Computed values

| crystal | space group | functional | remark | energy of mixing ΔE_mix (reference states: Mg₂HgZnTe₄ and Mg₂HgZnSe₄, both in space group Pmm2) [meV per atom] |
|---|---|---|---|---|
| HgMg₂Se₃TeZn | Pmm2 | r2SCAN+D3(BJ) | doubtful: it includes the strain energy of another functional's geometry | 14.71 |